| formula | symmetry | system | theory | result |
|---|---|---|---|---|
| ScGaAl2N4 | P-42m | - | PBE0 | calculated bandgap energy 5.1 eV |
| clinopyroxene MgGeO3 | C2/c | +4.5% uniaxial strain along [001], other dimensions held | PBE | hole effective mass (harmonic mean over directions) 2.250 m_0; strain energy 14.67 meV atom⁻¹; uniaxial tensile stress (negative in compression) 9.370 GPa |